[rev-vdW-DF2] an adlayer of NO on Rh(111), 1.01 nm² cell: Φ at 1.0 adsorbates per nm² = 5.64 eV, mean Bader charge per adsorbate at 1.0 per nm² = -0.48 e, Φ at 4.0 adsorbates per nm² = 6.09 eV, mean Bader charge per adsorbate at 4.0 per nm² = -0.44 e, Φ at 6.0 adsorbates per nm² = 6.28 eV, mean Bader charge per adsorbate at 6.0 per nm² = -0.41 e